Simulation summary

crystal & space group & measured & method & result \\
\hline
CrB-type YGe & Cmcm & - & DFT (r2SCAN) & theoretical density 5.90 g cm⁻³; decomposition energy (negative if stable) -37 meV per atom; atomisation energy per atom 4.98 eV atom⁻¹; DOS(EF) 0.44 per eV per atom \\
NdZn2Ge2 & #139 & - & DFT (r2SCAN) & theoretical density 7.26 g cm⁻³; decomposition energy (negative if stable) 51 meV per atom; DOS(EF) 0.36 per eV per atom \\
NdLu3Ti4O14 & #155 & - & DFT (PBEsol) & theoretical density 7.01 g cm⁻³; decomposition energy (negative if stable) 28 meV per atom \\
hafnium monoboride & #141 & HfB (cubic B1, Fm-3m): density = 12.8 g/cm³ (theoretical, from lattice) & DFT (r2SCAN) & theoretical density 12.17 g cm⁻³; decomposition energy (negative if stable) 68 meV per atom; atomisation energy per atom 7.01 eV atom⁻¹; DOS(EF) 0.39 per eV per atom \\
Sc3ZnC & #221 & - & DFT (r2SCAN) & theoretical density 3.89 g cm⁻³; decomposition energy (negative if stable) 9 meV per atom; atomisation energy per atom 4.75 eV atom⁻¹; DOS(EF) 0.59 per eV per atom \\
HfZr2Ta2O11 & #62 & - & DFT (r2SCAN) & theoretical density 8.92 g cm⁻³; decomposition energy (negative if stable) 25 meV per atom; atomisation energy per atom 7.50 eV atom⁻¹ \\
ordered Hf0.5Zr0.5Cu & #99 & - & DFT (r2SCAN) & theoretical density 9.69 g cm⁻³; decomposition energy (negative if stable) 34 meV per atom; atomisation energy per atom 5.10 eV atom⁻¹; DOS(EF) 0.57 per eV per atom \\
TbPd2As2 & #139 & - & DFT (r2SCAN) & theoretical density 9.40 g cm⁻³; decomposition energy (negative if stable) 91 meV per atom; DOS(EF) 0.25 per eV per atom \\
Nb5Se4 & #87 & - & DFT (r2SCAN) & theoretical density 7.60 g cm⁻³; decomposition energy (negative if stable) 12 meV per atom; atomisation energy per atom 5.50 eV atom⁻¹; DOS(EF) 0.53 per eV per atom \\
Hg3S2O7 & #15 & - & rev-vdW-DF2 & theoretical density 6.36 g cm⁻³; decomposition energy (negative if stable) 24 meV per atom \\
Pa3Ge2 & #127 & - & DFT (r2SCAN) & theoretical density 12.21 g cm⁻³; decomposition energy (negative if stable) 56 meV per atom; atomisation energy per atom 5.83 eV atom⁻¹; DOS(EF) 1.80 per eV per atom \\
yttrium tungstate & #14 & Y2W3O12 (Pbcn): density = 4.4 g/cm³ & DFT (r2SCAN) & theoretical density 5.37 g cm⁻³; decomposition energy (negative if stable) 52 meV per atom; atomisation energy per atom 6.71 eV atom⁻¹ \\
MgTiTaN3 & #187 & - & DFT (r2SCAN) & theoretical density 8.14 g cm⁻³; decomposition energy (negative if stable) 54 meV per atom; atomisation energy per atom 6.29 eV atom⁻¹; DOS(EF) 0.36 per eV per atom \\
LiCu2S2 & #122 & - & DFT (r2SCAN) & theoretical density 4.28 g cm⁻³; decomposition energy (negative if stable) 28 meV per atom; atomisation energy per atom 3.67 eV atom⁻¹; DOS(EF) 0.50 per eV per atom \\
Cs6O & #139 & - & DFT (r2SCAN) & theoretical density 2.39 g cm⁻³; decomposition energy (negative if stable) 31 meV per atom; atomisation energy per atom 1.47 eV atom⁻¹; DOS(EF) 0.48 per eV per atom \\
Cu3Ge15O26 & #8 & - & DFT (r2SCAN) & theoretical density 6.20 g cm⁻³; decomposition energy (negative if stable) 46 meV per atom; atomisation energy per atom 4.83 eV atom⁻¹; DOS(EF) 0.04 per eV per atom \\
DyFeB4 & #55 & - & DFT (r2SCAN) & theoretical density 7.59 g cm⁻³; decomposition energy (negative if stable) -31 meV per atom; DOS(EF) 0.20 per eV per atom \\
Se11S & #5 & - & r²SCAN+rVV10 & theoretical density 4.67 g cm⁻³; decomposition energy (negative if stable) 6 meV per atom; atomisation energy per atom 2.73 eV atom⁻¹ \\
HgSe2 & #205 & - & r²SCAN+rVV10 & theoretical density 7.82 g cm⁻³; decomposition energy (negative if stable) 99 meV per atom; atomisation energy per atom 2.12 eV atom⁻¹ \\
La5CuBi3 & P63/mcm & - & DFT (PBEsol) & theoretical density 8.52 g cm⁻³; decomposition energy (negative if stable) 6 meV per atom; DOS(EF) 1.23 per eV per atom \\
Sr4HgMn2O9 & #150 & - & r²SCAN+U & theoretical density 6.20 g cm⁻³; decomposition energy (negative if stable) 31 meV per atom \\
GaAlP2 & P-4m2 & - & DFT (r2SCAN) & theoretical density 3.23 g cm⁻³; decomposition energy (negative if stable) 4 meV per atom; atomisation energy per atom 3.93 eV atom⁻¹ \\
TbAlB4 & #191 & - & DFT (r2SCAN) & theoretical density 6.25 g cm⁻³; decomposition energy (negative if stable) 240 meV per atom; DOS(EF) 0.24 per eV per atom \\
In2Ga3O6N & #160 & - & DFT (r2SCAN) & theoretical density 6.59 g cm⁻³; decomposition energy (negative if stable) 17 meV per atom; atomisation energy per atom 4.66 eV atom⁻¹ \\
FeCr3O6 & #146 & - & r²SCAN+U & theoretical density 5.19 g cm⁻³; decomposition energy (negative if stable) 10 meV per atom \\
Tl2AgAuGe2Te6 & #15 & - & DFT (r2SCAN) & theoretical density 6.70 g cm⁻³; decomposition energy (negative if stable) 5 meV per atom; atomisation energy per atom 2.83 eV atom⁻¹ \\
Sc3B3N & #63 & - & DFT (PBEsol) & theoretical density 3.86 g cm⁻³; decomposition energy (negative if stable) 51 meV per atom; DOS(EF) 0.35 per eV per atom \\
rock-salt YTe & Fm-3m & - & DFT (r2SCAN) & theoretical density 6.14 g cm⁻³; decomposition energy (negative if stable) 36 meV per atom; atomisation energy per atom 4.71 eV atom⁻¹; DOS(EF) 0.57 per eV per atom \\
ordered Ta1.5Nb1.5Te4 & #174 & - & optB88-vdW & theoretical density 8.28 g cm⁻³; decomposition energy (negative if stable) 28 meV per atom; DOS(EF) 0.50 per eV per atom \\
Rb2NpO4 & #139 & - & r²SCAN+U & theoretical density 6.01 g cm⁻³ \\
Sr4Sb2Se & Cc & - & r²SCAN+rVV10 & theoretical density 4.76 g cm⁻³; decomposition energy (negative if stable) 12 meV per atom; atomisation energy per atom 3.86 eV atom⁻¹ \\
CaZn10In & #141 & - & DFT (r2SCAN) & theoretical density 6.86 g cm⁻³; decomposition energy (negative if stable) 34 meV per atom; atomisation energy per atom 1.77 eV atom⁻¹; DOS(EF) 0.21 per eV per atom \\